r²SCAN ΔSCF on r²SCAN+rVV10 geometries gives a C atom (bonded to 3 H and C; C-C 1.53 Å; one of 2 alike) of intact adsorbed AlEt3 on β-Si3N4(0001) with 6.0 OH and 6.0 NH per nm² (coverage 0.67 per nm²) (remark: not checked against measurements; the surface is metastable, as it has a lower form) a C 1s core-level shift with respect to C bound to 3 H and one C in gas-phase triethylaluminum of -0.62 eV, an initial-state part of the C 1s binding-energy shift relative to C bonded to 3 H and C in gas-phase AlEt3 of 0.14 eV and a screening contribution to the C 1s CLS with respect to C bonded to 3 H and C in AlEt3(g) of -0.76 eV.

HSE06 ΔSCF on r²SCAN+rVV10 geometries gives a C atom (bonded to 2 H and 2 C; one of 2 alike) of intact adsorbed BuNH2 on a-SiO2 with F coverage of 4.1 nm⁻² (coverage 0.69 per nm²) (remark: not checked against measurements; one small patch, and a learned potential made the glass; the surface is metastable, as it has a lower form) a core-level C 1s binding-energy shift (relative to C bonded to 2 H and 2 C in gaseous BuNH2, a mean over 2 such atoms) of 0.61 eV.